Calculated properties

Crystal, Space group, Case, Functional, Remark, Result
Al2InP3 (aluminum indium phosphide), No. 182, -, r2SCAN+rVV10, -, density of electronic states g(E) within roughly 0.4 eV on either side of the Fermi level 0.277 states/eV per atom
SnMo2S5Se, No. 8, -2% biaxial strain in the (001) plane, r2SCAN+rVV10, -, frequency of the lowest Γ-point optical mode (negative values denote imaginary frequencies) 79.12 cm-1
LiZrRuAs (lithium zirconium ruthenium arsenide), No. 216, -, r²SCAN, -, average volume per atom 14.9 Å^3/atom
Ag3AuTeSe, R3, -, r²SCAN, without LO-TO splitting, highest Γ-point phonon frequency 196 cm-1
SrLi2 intermetallic, No. 191, -, r²SCAN, -, density of electronic states g(E) within roughly 0.2 eV on either side of the Fermi level 0.670 states/eV per atom; average Fermi velocity 5.908 10⁵ m/s; intraband plasma frequency ωp (isotropic average) 4.769 eV; in-plane Drude plasma frequency 5.042 eV; c-axis unscreened plasma energy 4.171 eV; mean ρ0 × λ over crystal directions 15.01 10⁻¹⁶ Ω m²
ordered PtAl0.5Ga0.5, No. 123, -, PET-OMat-S (machine-learned potential), -, average volume per atom 15.0 Å^3/atom
Mg2PtAl intermetallic, No. 194, -, PBEsol, -, C33 139.0 GPa; C44 53.82 GPa; Hill-averaged Poisson ratio 0.262; longitudinal wave velocity of the polycrystalline aggregate 5.132 km s⁻¹; vt (polycrystal) 2.917 km s⁻¹; θD from elastic constants 371.2 K
ScNbGe, P4/nmm, -, r2SCAN+D3(BJ), -, average volume per atom 18.7 Å^3/atom